Mg3NiIn3Ge2 [P-62m] by r²SCAN -> density of electronic states g(E) within roughly 0.2 eV on either side of the Fermi level 0.213 states/eV per atom
Co₃Si [P6₃/mmc, #194], lithium incorporated on the silicon sublattice (Li_Si), x_Li = 16.7% by HSE (remark: doubtful: the cell isn't fully relaxed) -> density of electronic states g(E) within roughly 0.4 eV on either side of the Fermi level 0.311 states/eV per atom, spin polarisation near the Fermi level -24.30 %, total magnetization of the cell 33.44 μ_B, max. atomic spin moment m_s 2.023 μ_B